First-principles data

- LaNiSb2(001) slab (#129), no spin: r2SCAN+rVV10 surface energy γ 1.11 J/m2
- Ni4GeSi (P-62m): r2SCAN meta-GGA mean atomic volume 11.4 A^3/atom